Computed values

According to r²SCAN, YbPdGa2 [Cmcm] has a nearest-neighbour Ga–Ga distance of 2.60 Å, a shortest Pd–Ga bond length of 2.63 Å and a shortest Yb–Pd bond length of 2.88 Å.